Relaxed structures from a DFT study of these cases:
- a Si vacancy with added 2 H near the interface of SiO2 on the polar faces of 4H-SiC
- a Si vacancy near the interface of SiO2 on the polar faces of 4H-SiC

They can include metastable forms and reference structures, such as a clean host or a free molecule. Learned potentials proposed many of the starting structures, and made any amorphous part.

A periodic cell (C91H10O63Si119, charge -1, net moment 1 μB), relaxed in r2SCAN:
283
Lattice="11.0972 0 0 -0.4268 11.089 0 -0.8096 0.6209 25.9901" pbc="T T T"
C 4.065 4.621 0.497
C 4.941 1.615 0.622
C 3.175 7.621 0.638
C 7.955 1.038 0.73
C 1.881 2.374 0.749
C 0.968 5.294 0.722
C 6.156 6.856 0.702
C 8.271 9.026 0.694
C 2.315 10.554 0.749
C 10.847 0.107 0.759
C 10.005 3.047 0.776
C 7.028 3.884 0.779
C 9.178 6.062 0.813
C 0.179 8.284 0.798
C 5.303 9.806 0.773
Si 3.627 2.882 1.218
Si 2.753 5.844 1.165
Si 6.591 2.168 1.347
Si 5.735 5.123 1.298
Si 4.878 8.079 1.339
Si 1.892 8.813 1.343
Si 7.028 10.317 1.268
Si 1.455 0.654 1.375
Si 0.6 3.571 1.378
Si 8.731 4.313 1.392
Si -0.23 6.579 1.433
Si 7.85 7.319 1.352
Si 9.977 9.495 1.375
Si 4.032 11.034 1.354
Si 9.627 1.36 1.489
C 3.612 2.889 3.15
C 2.741 5.836 3.119
C 6.582 2.146 3.232
C 5.718 5.107 3.194
C 7.866 7.316 3.232
C 4.87 8.068 3.217
C 1.893 8.801 3.229
C 7.024 10.308 3.187
C 4.025 11.03 3.233
C 1.458 0.663 3.254
C 9.59 1.383 3.323
C 0.607 3.603 3.255
C 8.725 4.351 3.261
C -0.232 6.567 3.284
C 9.988 9.516 3.254
Si 5.297 3.381 3.842
Si 2.33 4.118 3.816
Si 4.436 6.336 3.826
Si 6.581 8.567 3.842
Si 6.159 0.424 3.862
Si 3.173 1.172 3.855
Si 0.198 1.89 3.92
Si 8.286 2.627 3.891
Si 10.434 4.839 3.893
Si 7.427 5.591 3.858
Si 1.485 7.067 3.851
Si 9.57 7.8 3.892
Si 3.594 9.302 3.867
Si 0.605 10.022 3.882
Si 8.714 10.746 3.899
C 5.294 3.377 5.738
C 2.325 4.121 5.727
C 7.425 5.594 5.745
C 4.435 6.341 5.725
C 1.475 7.071 5.744
C 6.573 8.563 5.736
C 6.152 0.413 5.751
C 3.165 1.169 5.756
C 0.183 1.895 5.791
C 8.28 2.628 5.767
C 10.426 4.847 5.769
C 9.567 7.805 5.771
C 3.587 9.301 5.758
C 0.6 10.028 5.774
C 8.706 10.752 5.777
Si 1.461 0.666 6.41
Si 9.561 1.392 6.394
Si 6.567 2.134 6.382
Si 3.594 2.89 6.39
Si 0.622 3.627 6.387
Si 8.71 4.358 6.379
Si 5.71 5.108 6.365
Si 2.742 5.84 6.385
Si -0.235 6.577 6.381
Si 7.846 7.326 6.375
Si 4.865 8.065 6.379
Si 1.885 8.797 6.395
Si 9.989 9.529 6.412
Si 6.997 10.275 6.406
Si 4.018 11.023 6.396
C 8.709 4.356 8.248
C 5.701 5.112 8.241
C 7.838 7.333 8.243
C 1.452 0.67 8.298
C 9.555 1.39 8.26
C 6.557 2.128 8.257
C 3.587 2.886 8.285
C 0.621 3.63 8.263
C 2.731 5.84 8.277
C -0.238 6.584 8.254
C 4.86 8.066 8.266
C 1.875 8.8 8.28
C 9.981 9.535 8.294
C 6.992 10.281 8.29
C 4.009 11.022 8.286
Si 6.968 3.86 8.844
Si 9.135 6.114 8.847
Si 7.85 0.92 8.931
Si 4.859 1.654 8.946
Si 1.884 2.402 8.935
Si 10.015 3.105 8.863
Si 4.007 4.611 8.925
Si 1.024 5.351 8.926
Si 6.14 6.832 8.901
Si 3.156 7.567 8.917
Si 0.166 8.303 8.921
Si 8.263 9.044 8.938
Si 5.288 9.789 8.936
Si 2.306 10.524 8.926
Si -0.694 11.264 8.927
C 10.028 3.091 10.721
C 6.955 3.856 10.687
C 9.124 6.12 10.683
C 7.848 0.925 10.821
C 1.876 2.41 10.839
C 4.002 4.614 10.828
C 1.016 5.35 10.839
C 6.128 6.831 10.78
C 3.143 7.571 10.804
C 0.151 8.301 10.816
C 8.252 9.043 10.829
C 5.28 9.793 10.825
C 2.295 10.528 10.812
C -0.703 11.271 10.824
C 4.852 1.656 10.867
Si 8.704 4.357 11.114
Si 1.439 0.675 11.425
Si 5.74 5.102 11.396
Si -0.307 6.563 11.426
Si 1.861 8.803 11.433
Si 9.956 9.54 11.427
Si 9.544 1.426 11.474
Si 6.584 2.17 11.458
Si 3.573 2.903 11.506
Si 0.574 3.626 11.473
Si 2.734 5.856 11.472
Si 7.821 7.302 11.476
Si 4.869 8.068 11.453
Si 6.979 10.275 11.531
Si 4 10.999 11.486
C 8.721 4.301 12.834
C 1.44 0.679 13.287
C 5.786 5.081 13.266
C 7.88 7.177 13.293
C 4.691 8.018 13.291
C 1.825 8.816 13.312
C 9.945 9.556 13.331
C 6.981 10.397 13.34
C 6.578 2.21 13.375
C 0.545 3.637 13.432
C 2.757 5.865 13.383
C -0.316 6.554 13.356
C 3.992 10.997 13.398
C 9.571 1.453 13.496
C 3.548 2.922 13.466
Si 7.616 5.444 13.78
Si 9.447 7.799 13.771
Si 8.314 2.876 13.893
Si 10.155 4.79 13.866
Si 4.57 6.321 13.927
Si 1.397 7.086 13.912
Si 0.565 10.051 13.9
Si 8.611 10.776 13.879
Si 6.16 0.441 13.951
Si 3.145 1.144 13.959
Si 0.208 1.89 14.01
Si 5.318 3.426 13.95
Si 3.537 9.241 14.026
Si 2.231 4.203 14.052
C 8.681 4.402 15.156
H 1.218 7.181 15.371
O 6.027 0.573 15.575
O 2.958 0.984 15.596
O 5.465 3.623 15.588
O 4.794 6.177 15.561
O 9.335 7.951 15.571
O 3.312 8.969 15.648
O 0.589 10.214 15.564
O 0.456 1.68 15.687
O 2.012 4.468 15.686
O 8.645 10.534 15.724
H 10.174 7.862 16.058
Si 1.542 0.532 16.237
H 8.656 4.449 16.242
H 8.881 11.293 16.383
Si 5.201 4.924 16.508
Si 8.301 9.036 16.463
O 6.816 8.62 16.639
H 10.399 1.782 16.923
Si 6.141 0.893 17.128
Si 2.434 5.137 17.107
O 2.462 6.751 17.099
Si 3.147 8.239 17.1
O 9.697 1.329 17.439
O 7.247 2.059 17.392
O 3.916 4.598 17.446
O 6.333 5.238 17.621
O 4.761 1.507 17.729
O 4.608 8.163 17.738
O 9.158 8.971 17.834
O 1.217 11.49 17.842
O 6.205 10.646 17.875
O 2.106 9.081 18.03
Si 8.569 2.172 18.289
O 1.529 4.57 18.335
Si 5.873 9.056 18.279
O 8.995 3.728 18.481
O 9.102 6.46 18.69
Si 1.577 10.308 18.937
Si 8.594 7.979 19.025
O 7.005 8.153 19.105
Si 4.56 2.219 19.173
Si 5.951 5.03 19.217
O 2.997 2.577 19.36
O 5.464 3.512 19.446
Si 8.833 5.042 19.443
O 8.327 1.42 19.695
Si 1.901 3.702 19.664
H 4.987 6.004 19.719
O 5.067 9.557 19.706
O 0.194 10.039 19.735
O 7.342 5.134 20.045
O 2.677 10.625 20.087
O 0.541 2.977 20.184
O 5.084 1.147 20.251
O 9.275 8.474 20.39
Si 4.274 10.672 20.493
O 9.864 4.863 20.667
O 2.436 4.663 20.882
Si -0.875 9.683 20.887
Si 8.728 1.138 21.236
Si -0.481 3.578 21.305
O 9.304 10.951 21.304
O 9.556 2.45 21.723
O 1.062 6.69 21.79
O 7.396 0.927 22.147
O 4.683 10.541 22.076
Si 1.666 5.236 22.191
O -0.116 9.073 22.183
O 0.442 4.183 22.512
Si 0.227 7.633 22.806
Si 5.656 11.476 22.977
O 9.972 6.812 23.216
O 2.558 5.47 23.518
O 5.175 1.492 23.72
O 8.826 4.461 24.088
O 1.169 7.855 24.107
O 4.185 3.682 24.225
O 9.737 2.026 24.317
O 5.094 5.99 24.31
O 3.946 8.187 24.278
O 6.679 8.248 24.282
O 2.37 10.103 24.324
O 8.727 10.36 24.335
O 6.193 10.669 24.266
O 0 11.264 24.325
O 2.627 1.583 24.359
Si 9.583 5.876 24.472
Si 3.711 5.149 24.611
Si 4.106 2.169 24.711
Si 5.327 7.511 24.826
Si 2.454 8.556 24.787
Si 7.32 9.674 24.829
Si 1.5 11.32 24.896
Si 9.63 11.626 24.887
Si 8.777 3.124 25.041
O 7.409 2.16 25.317
O -0.104 5.648 25.285
O 8.538 6.757 25.353
H 0.985 3.004 25.644
H 6.25 4.493 25.675
H -0.652 8.859 25.693
H 4.466 10.437 25.67

A periodic cell (C91H10O63Si119, charge -1, net moment 1 μB), relaxed in r2SCAN:
283
Lattice="11.0972 0 0 -0.4268 11.089 0 -0.8096 0.6209 25.9901" pbc="T T T"
C 4.061 4.621 0.497
C 4.934 1.615 0.621
C 3.167 7.622 0.634
C 7.948 1.039 0.728
C 1.875 2.376 0.748
C 0.963 5.295 0.72
C 6.149 6.857 0.701
C 8.264 9.027 0.693
C 2.308 10.555 0.747
C 10.84 0.108 0.756
C 9.999 3.048 0.774
C 7.023 3.885 0.778
C 9.173 6.063 0.81
C 0.173 8.285 0.796
C 5.296 9.807 0.772
Si 3.621 2.883 1.218
Si 2.747 5.845 1.163
Si 6.584 2.169 1.346
Si 5.73 5.124 1.298
Si 4.87 8.08 1.336
Si 1.885 8.814 1.34
Si 7.022 10.318 1.267
Si 1.449 0.656 1.373
Si 0.594 3.572 1.377
Si 8.725 4.314 1.39
Si -0.236 6.58 1.431
Si 7.844 7.319 1.351
Si 9.971 9.496 1.373
Si 4.025 11.035 1.353
Si 9.621 1.361 1.487
C 3.605 2.891 3.148
C 2.735 5.838 3.117
C 6.576 2.148 3.23
C 5.712 5.109 3.193
C 7.86 7.318 3.23
C 4.863 8.07 3.215
C 1.887 8.803 3.226
C 7.017 10.31 3.185
C 4.018 11.032 3.231
C 1.451 0.665 3.252
C 9.584 1.385 3.321
C 0.601 3.605 3.253
C 8.719 4.354 3.26
C -0.238 6.569 3.282
C 9.982 9.519 3.252
Si 5.29 3.383 3.841
Si 2.324 4.12 3.815
Si 4.43 6.339 3.824
Si 1.479 7.069 3.849
Si 6.574 8.57 3.839
Si 6.152 0.426 3.86
Si 3.167 1.174 3.854
Si 0.192 1.893 3.919
Si 8.28 2.629 3.889
Si 10.428 4.841 3.892
Si 7.421 5.593 3.856
Si 9.565 7.803 3.89
Si 3.588 9.305 3.865
Si 0.599 10.025 3.88
Si 8.708 10.749 3.898
C 6.145 0.416 5.749
C 5.287 3.38 5.737
C 2.319 4.124 5.726
C 7.418 5.596 5.744
C 4.428 6.344 5.723
C 1.469 7.074 5.742
C 6.566 8.566 5.733
C 3.158 1.173 5.755
C 0.177 1.899 5.791
C 8.274 2.63 5.766
C 10.42 4.851 5.768
C 9.562 7.808 5.769
C 3.58 9.305 5.755
C 0.594 10.032 5.771
C 8.7 10.755 5.775
Si 1.455 0.67 6.41
Si 9.555 1.395 6.394
Si 6.56 2.138 6.38
Si 3.586 2.893 6.389
Si 0.616 3.631 6.388
Si 8.704 4.36 6.377
Si 5.703 5.111 6.362
Si 2.736 5.843 6.384
Si -0.239 6.581 6.379
Si 7.84 7.33 6.371
Si 4.857 8.07 6.376
Si 1.879 8.801 6.394
Si 9.984 9.534 6.409
Si 6.99 10.279 6.403
Si 4.011 11.026 6.395
C 8.703 4.359 8.248
C 5.693 5.115 8.238
C 7.831 7.339 8.24
C 1.445 0.675 8.298
C 9.55 1.395 8.261
C 6.55 2.132 8.255
C 3.581 2.89 8.285
C 0.614 3.635 8.266
C 2.724 5.844 8.275
C -0.241 6.588 8.252
C 4.85 8.072 8.26
C 1.868 8.805 8.277
C 9.977 9.541 8.289
C 6.985 10.287 8.286
C 4.003 11.026 8.284
Si 6.961 3.864 8.841
Si 9.131 6.118 8.835
Si 7.843 0.925 8.931
Si 4.852 1.657 8.944
Si 1.877 2.406 8.936
Si 10.009 3.107 8.865
Si 3.998 4.616 8.923
Si 1.021 5.356 8.931
Si 6.126 6.839 8.891
Si 3.147 7.572 8.922
Si 0.161 8.309 8.922
Si 8.26 9.056 8.926
Si 5.281 9.792 8.938
Si 2.3 10.527 8.927
Si -0.699 11.268 8.929
C 10.022 3.095 10.726
C 6.95 3.859 10.687
C 9.125 6.121 10.675
C 7.843 0.931 10.82
C 1.869 2.414 10.842
C 3.995 4.619 10.829
C 1.012 5.356 10.849
C 6.115 6.837 10.768
C 3.14 7.577 10.8
C 0.144 8.306 10.815
C 8.252 9.052 10.815
C 5.278 9.797 10.822
C 2.289 10.531 10.811
C -0.708 11.274 10.826
C 4.846 1.661 10.864
Si 8.697 4.36 11.111
Si 1.436 0.676 11.43
Si 5.734 5.109 11.379
Si -0.311 6.575 11.434
Si 7.816 7.308 11.389
Si 1.857 8.803 11.438
Si 9.956 9.543 11.439
Si 9.54 1.425 11.48
Si 6.576 2.171 11.456
Si 3.567 2.905 11.503
Si 0.57 3.631 11.479
Si 2.732 5.869 11.478
Si 4.862 8.08 11.497
Si 6.977 10.277 11.527
Si 3.998 11 11.484
C 8.719 4.308 12.835
C 7.959 7.117 13.21
C 1.44 0.684 13.29
C 5.768 5.092 13.264
C 4.778 8.054 13.305
C 1.817 8.818 13.314
C 9.95 9.569 13.336
C 7.005 10.395 13.331
C 6.571 2.212 13.38
C 0.536 3.641 13.44
C 2.751 5.858 13.42
C -0.344 6.559 13.351
C 3.991 10.99 13.39
C 9.569 1.459 13.506
C 3.544 2.92 13.465
Si 7.593 5.408 13.791
Si 4.564 6.398 13.812
Si 6.159 0.42 13.943
Si 8.312 2.867 13.894
Si 5.301 3.431 13.935
Si 10.152 4.803 13.873
Si 1.376 7.098 13.926
Si 9.471 7.839 13.892
Si 0.568 10.051 13.912
Si 8.618 10.772 13.905
Si 3.148 1.135 13.959
Si 0.208 1.892 14.018
Si 3.563 9.199 13.988
Si 2.226 4.193 14.059
C 8.662 4.398 15.157
H 1.195 7.176 15.373
O 9.223 7.937 15.509
O 6.02 0.571 15.565
O 2.963 1.006 15.599
O 5.444 3.701 15.577
O 5.11 6.334 15.613
O 3.323 8.953 15.631
O 0.606 10.234 15.569
O 0.455 1.694 15.693
O 2.034 4.437 15.701
O 8.572 10.492 15.72
H 5.589 7.166 15.925
Si 1.546 0.547 16.239
H 8.634 4.452 16.242
Si 8.293 8.9 16.402
H 8.862 11.19 16.381
Si 5.288 4.931 16.578
O 6.768 8.487 16.611
H 10.405 1.783 16.957
Si 6.164 0.854 17.121
Si 2.425 5.155 17.1
O 2.45 6.763 17.05
Si 3.105 8.261 17.087
O 7.277 2.016 17.379
O 3.947 4.708 17.425
O 9.747 1.329 17.521
O 4.793 1.487 17.732
O 6.394 5.232 17.697
O 4.577 8.12 17.721
O 9.043 8.98 17.838
O 6.206 10.583 17.837
O 1.227 11.51 17.847
O 2.1 9.097 18.04
Si 8.581 2.156 18.308
O 1.559 4.583 18.345
Si 5.842 9.018 18.28
O 8.966 3.724 18.506
O 9.058 6.452 18.723
Si 1.552 10.322 18.942
Si 8.547 7.978 19.022
O 6.945 8.106 19.123
Si 4.572 2.197 19.171
O 3.016 2.586 19.331
Si 5.98 5.011 19.299
O 5.474 3.493 19.441
Si 8.836 5.036 19.475
O 8.289 1.414 19.712
Si 1.917 3.7 19.668
O 5.008 9.548 19.675
O 0.164 10.042 19.722
H 5.003 5.981 19.777
O 7.36 5.097 20.134
O 2.644 10.633 20.107
O 0.562 2.968 20.184
O 5.072 1.133 20.263
O 9.227 8.484 20.387
Si 4.245 10.66 20.497
O 9.9 4.859 20.669
O 2.453 4.652 20.892
Si -0.902 9.677 20.875
Si 8.718 1.135 21.244
Si -0.463 3.564 21.306
O 9.293 10.95 21.314
O 9.562 2.445 21.714
O 1.062 6.675 21.788
O 4.686 10.521 22.071
O 7.388 0.93 22.161
Si 1.672 5.226 22.197
O -0.126 9.058 22.159
O 0.459 4.162 22.518
Si 0.222 7.626 22.794
Si 5.646 11.468 22.978
O 9.969 6.805 23.21
O 2.558 5.471 23.523
O 5.155 1.481 23.713
O 8.821 4.46 24.086
O 1.163 7.86 24.095
O 4.186 3.68 24.224
O 9.729 2.025 24.314
O 5.093 5.989 24.311
O 3.94 8.186 24.275
O 6.674 8.247 24.281
O 2.365 10.105 24.322
O 8.718 10.361 24.333
O 6.182 10.666 24.269
O -0.008 11.261 24.322
O 2.615 1.587 24.359
Si 9.578 5.875 24.469
Si 3.711 5.147 24.615
Si 4.097 2.167 24.709
Si 5.321 7.512 24.826
Si 2.447 8.557 24.782
Si 7.313 9.673 24.829
Si 1.492 11.321 24.895
Si 9.623 11.626 24.885
Si 8.77 3.124 25.038
O 7.4 2.161 25.314
O -0.109 5.65 25.282
O 8.534 6.757 25.35
H 0.979 3.006 25.643
H 6.245 4.495 25.674
H -0.659 8.86 25.691
H 4.458 10.438 25.669

A periodic cell (C91H10O63Si119, charge -1, net moment 1 μB), relaxed in r2SCAN:
283
Lattice="11.0972 0 0 -0.4268 11.089 0 -0.8096 0.6209 25.9901" pbc="T T T"
C 4.059 4.615 0.494
C 4.933 1.609 0.613
C 3.165 7.617 0.631
C 7.946 1.035 0.723
C 1.872 2.37 0.744
C 0.96 5.29 0.716
C 6.147 6.852 0.699
C 8.262 9.021 0.69
C 2.305 10.549 0.744
C 10.837 0.102 0.752
C 9.996 3.043 0.769
C 7.02 3.88 0.776
C 9.17 6.057 0.807
C 0.169 8.279 0.794
C 5.294 9.801 0.769
Si 3.619 2.877 1.212
Si 2.744 5.839 1.159
Si 6.581 2.163 1.341
Si 5.727 5.119 1.296
Si 7.841 7.314 1.347
Si 4.868 8.074 1.334
Si 1.882 8.808 1.337
Si 7.019 10.313 1.262
Si 4.023 11.029 1.347
Si 1.445 0.65 1.37
Si 0.59 3.567 1.372
Si 8.723 4.308 1.386
Si -0.239 6.575 1.428
Si 9.968 9.49 1.37
Si 9.618 1.356 1.482
C 3.601 2.883 3.145
C 2.731 5.831 3.114
C 1.447 0.658 3.249
C 6.572 2.14 3.226
C 0.597 3.598 3.25
C 5.708 5.102 3.191
C 7.856 7.311 3.228
C 4.859 8.063 3.213
C 1.883 8.796 3.223
C 9.978 9.512 3.249
C 7.013 10.303 3.182
C 4.014 11.025 3.227
C 9.58 1.378 3.317
C 8.715 4.347 3.256
C -0.243 6.562 3.28
Si 3.162 1.167 3.849
Si 5.286 3.375 3.837
Si 2.319 4.112 3.811
Si 4.426 6.331 3.821
Si 1.475 7.061 3.846
Si 6.571 8.562 3.836
Si 6.148 0.419 3.856
Si 0.187 1.886 3.915
Si 8.276 2.622 3.886
Si 10.424 4.834 3.889
Si 7.417 5.585 3.854
Si 9.56 7.795 3.887
Si 3.583 9.297 3.861
Si 0.595 10.017 3.877
Si 8.704 10.742 3.894
C 6.14 0.407 5.746
C 5.282 3.371 5.734
C 2.313 4.115 5.723
C 7.414 5.587 5.742
C 4.423 6.334 5.721
C 1.463 7.065 5.74
C 6.561 8.558 5.731
C 3.153 1.164 5.752
C 0.171 1.89 5.788
C 8.268 2.622 5.763
C 10.415 4.841 5.766
C 9.556 7.799 5.767
C 3.575 9.296 5.752
C 0.589 10.022 5.768
C 8.695 10.747 5.772
Si 1.448 0.66 6.407
Si 9.55 1.386 6.391
Si 6.555 2.128 6.377
Si 3.581 2.884 6.385
Si 0.61 3.621 6.386
Si 8.698 4.351 6.376
Si 5.698 5.101 6.36
Si 2.73 5.834 6.381
Si -0.245 6.571 6.377
Si 7.835 7.321 6.37
Si 4.852 8.06 6.372
Si 1.873 8.791 6.39
Si 9.978 9.524 6.407
Si 6.986 10.27 6.401
Si 4.005 11.017 6.391
C 8.696 4.348 8.248
C 5.688 5.104 8.237
C 7.825 7.328 8.24
C 1.438 0.664 8.295
C 9.544 1.384 8.258
C 6.545 2.122 8.254
C 3.574 2.88 8.282
C 0.607 3.625 8.264
C 2.717 5.833 8.273
C -0.249 6.577 8.251
C 4.844 8.06 8.257
C 1.861 8.793 8.274
C 9.97 9.529 8.288
C 6.979 10.277 8.284
C 3.996 11.015 8.281
Si 6.955 3.852 8.84
Si 9.125 6.107 8.836
Si 7.839 0.914 8.929
Si 4.847 1.647 8.938
Si 1.87 2.395 8.932
Si 10.003 3.095 8.866
Si 3.992 4.606 8.918
Si 1.013 5.345 8.93
Si 6.12 6.829 8.89
Si 3.14 7.56 8.918
Si 0.152 8.297 8.921
Si 8.253 9.045 8.928
Si 5.274 9.779 8.931
Si 2.291 10.515 8.919
Si 10.39 11.256 8.928
C 10.014 3.08 10.727
C 6.942 3.846 10.69
C 9.117 6.108 10.677
C 7.838 0.92 10.821
C 1.862 2.401 10.839
C 3.988 4.609 10.826
C 1.003 5.343 10.85
C 6.108 6.825 10.768
C 3.133 7.564 10.796
C 0.134 8.293 10.813
C 8.241 9.042 10.819
C 5.268 9.783 10.814
C 2.278 10.517 10.804
C -0.719 11.259 10.825
C 4.84 1.65 10.861
Si 8.693 4.346 11.114
Si 1.422 0.661 11.419
Si 5.726 5.098 11.378
Si -0.32 6.564 11.439
Si 7.81 7.298 11.394
Si 1.846 8.786 11.432
Si 9.534 1.409 11.495
Si 6.572 2.157 11.454
Si 3.559 2.897 11.492
Si 0.56 3.617 11.48
Si 2.722 5.856 11.476
Si 4.854 8.064 11.493
Si 9.946 9.529 11.45
Si 6.962 10.269 11.524
Si 3.987 10.985 11.459
C 8.709 4.289 12.837
C 7.958 7.101 13.214
C 1.423 0.664 13.281
C 5.762 5.08 13.263
C 4.769 8.038 13.302
C 1.808 8.8 13.308
C 9.937 9.551 13.336
C 6.983 10.393 13.326
C 6.56 2.2 13.405
C 0.527 3.622 13.443
C 2.741 5.843 13.418
C -0.354 6.543 13.356
C 3.973 10.978 13.371
C 9.557 1.433 13.505
C 3.534 2.911 13.459
Si 7.591 5.394 13.797
Si 4.553 6.382 13.809
Si 6.141 0.406 13.856
Si 3.117 1.129 13.901
Si 8.323 2.849 13.906
Si 5.29 3.431 13.938
Si 10.144 4.789 13.875
Si 1.364 7.081 13.925
Si 9.461 7.828 13.923
Si 0.55 10.026 13.909
Si 0.192 1.868 14.022
Si 3.546 9.172 13.977
Si 8.599 10.738 13.994
Si 2.211 4.182 14.059
C 8.659 4.385 15.161
H 1.196 7.167 15.374
O 9.203 7.918 15.532
O 5.735 0.61 15.641
O 3.036 0.957 15.575
O 5.444 3.685 15.583
O 5.103 6.306 15.615
O 3.333 8.968 15.632
O 0.655 10.207 15.561
O 8.527 10.476 15.64
H 4.736 0.65 15.723
O 0.512 1.668 15.684
O 2.04 4.421 15.703
H 5.542 7.145 15.944
Si 1.578 0.516 16.233
H 8.636 4.443 16.245
Si 8.333 9.018 16.373
Si 5.288 4.911 16.596
O 6.801 8.547 16.654
O 2.484 6.75 17.03
H 10.498 1.751 17.053
Si 2.432 5.143 17.101
Si 3.132 8.25 17.088
Si 6.314 0.923 17.217
O 7.549 1.946 17.212
O 3.947 4.675 17.437
O 6.384 5.219 17.719
O 4.615 8.114 17.69
O 4.992 1.662 17.794
O 9.078 9.036 17.827
O 6.264 10.613 17.825
O 1.335 11.492 17.829
O 10.095 1.542 17.911
O 2.13 9.066 18.059
Si 5.917 9.004 18.212
Si 8.712 2.209 18.34
O 1.566 4.59 18.351
O 8.862 3.816 18.52
O 9.111 6.499 18.708
Si 1.597 10.31 18.948
Si 8.59 8.024 18.991
O 6.984 8.12 19.124
Si 4.633 2.28 19.26
O 3.061 2.621 19.345
Si 5.993 5.098 19.341
Si 8.836 5.115 19.491
O 5.499 3.583 19.595
O 5.049 9.58 19.604
O 8.219 1.493 19.713
Si 1.936 3.719 19.682
O 0.207 10.065 19.728
H 4.992 6.074 19.752
O 2.691 10.628 20.106
O 0.592 2.987 20.211
O 7.369 5.252 20.168
O 5.095 1.148 20.29
O 9.258 8.512 20.373
Si 4.295 10.655 20.475
O 9.912 4.886 20.667
O 2.465 4.686 20.899
Si -0.887 9.711 20.86
Si 8.711 1.171 21.224
Si -0.455 3.591 21.306
O 9.297 10.991 21.263
O 9.565 2.473 21.703
O 1.063 6.706 21.79
O 4.739 10.495 22.047
O 7.403 0.947 22.17
Si 1.672 5.257 22.199
O -0.135 9.092 22.164
O 0.459 4.196 22.524
Si 0.21 7.654 22.79
Si 5.66 11.466 22.97
O 9.964 6.82 23.208
O 2.56 5.492 23.527
O 5.142 1.468 23.693
O 8.823 4.461 24.082
O 1.148 7.878 24.097
O 4.177 3.676 24.214
O 9.725 2.021 24.308
O 5.096 5.983 24.311
O 3.935 8.177 24.272
O 6.668 8.247 24.277
O 2.374 10.107 24.323
O 8.719 10.354 24.329
O 6.186 10.672 24.272
O -0.009 11.257 24.32
O 2.608 1.587 24.356
Si 9.578 5.88 24.462
Si 3.712 5.145 24.612
Si 4.093 2.162 24.697
Si 5.318 7.508 24.823
Si 2.444 8.556 24.779
Si 7.312 9.67 24.826
Si 1.49 11.318 24.891
Si 9.62 11.621 24.88
Si 8.767 3.122 25.032
O 7.395 2.161 25.309
O -0.111 5.65 25.278
O 8.53 6.755 25.347
H 0.976 3 25.639
H 6.242 4.49 25.672
H -0.662 8.854 25.689
H 4.456 10.432 25.666
